Calculated properties

HSE06+D3(BJ) predicts that C34H20F4O2 [P-1] (remark: doubtful) has a directionally averaged hole effective mass (harmonic mean) of 2.109 m₀. SevenNet-0 (machine-learned potential) gives LaCdPTe [R-3m] an elastic stiffness constant C11 of 41.73 GPa, an elastic stiffness constant C12 of 11.97 GPa, an elastic stiffness constant C13 of 0.01 GPa, an elastic stiffness constant C33 of 0.02 GPa and an elastic stiffness constant C44 of 0.00 GPa. r²SCAN gives CoNb₃ [#123] (on the lattice of Nb3Ru) an electronic density of states near the Fermi level (within about 0.2 eV) of 0.743 states/eV per atom, a mean Fermi speed of 4.847 10⁵ m/s, a near-EF spin polarization of 23.12 % and a maximum local spin moment of 1.621 μB. HSE06 predicts that CoPdCu4Zn6 [I4/mmm] has a mean atomic volume of 13.0 Å³ per atom. rMS-RPBEl predicts that Hf4Pt3Co [Pm] has a mean atomic volume of 17.7 Å³ per atom. HSE06 predicts that LiRh₇ [#225] has a bulk elastic modulus of 251 GPa. rigid-ion Morse (force field) gives Mg₇MnO₈ [#123] (+0.5% uniaxial strain along [110]) a mean atomic volume of 9.7 Å³ per atom. optB88-vdW gives CuV₂ [#69] (+1.6% biaxial strain in the (001) plane) an electronic density of states near the Fermi level (within about 0.2 eV) of 0.874 states/eV per atom and a mean Fermi speed of 3.299 10⁵ m/s. PBEsol gives AgFe₂Ti₃ [#123] (remark: without LO-TO splitting) a highest Γ-point phonon frequency of 334 cm-1. HSE12s gives CuMnRbTe₂ [#119] (-1.2% uniaxial strain along [001]) a net magnetization of 1.00 μB/atom. PET-OMat-S (machine-learned potential) predicts that V2Hf2O7 [C2/m] (remark: without LO-TO splitting) has a highest Γ-point phonon frequency of 938 cm-1. Stillinger-Weber (force field) predicts that CdHg₄Se₅ [#82] (-4.5% biaxial strain in the (001) plane) has a mean atomic volume of 26.9 Å³ per atom.